DFT results

Task: estimate the PBEsol ΔSCF on r2SCAN+rVV10 geometries result for a C atom (bonded to 3 H and Al) of intact adsorbed AlMeCl2 on bare (0001)-oriented ruthenium surface (coverage 0.99 per nm²) (remark: not checked against measurements; at best metastable, as a reacted form is lower).
Answer: core-level C 1s binding-energy shift (relative to C bonded to 3 H and Al in gaseous AlMeCl2, after adding the adsorbate-free surface's work function) -2.36 eV

Q: What does PBEsol ΔSCF on r2SCAN+rVV10 geometries give for a C atom (in CH2O; bonded to 2 H and O, and to C of the surface) of reacted HCHO (turned into C2H5O (with CH3 from the slab, on Si)) on (101)-oriented α-cristobalite SiO2 with surface concentrations of 2.4 × 10¹⁴ OSi(CH3)3/cm² and 2.4 × 10¹⁴ OH/cm² (coverage 0.61 per nm²) (remark: not checked against measurements; one of several forms of this termination; other products may be lower)?
A: The C 1s XPS chemical shift vs. the C atom bonded to 2 H and O in the free HCHO molecule is -3.19 eV.